With SevenNet-0 (machine-learned potential), we obtain for a 2D sheet of Al4In2TeSe3S2 (remark: doubtful: the cell and its end members may not have kept one structure) an energy of mixing from In6TeSe3S2 and Al6TeSe3S2 as such sheets of -9.522 meV/atom.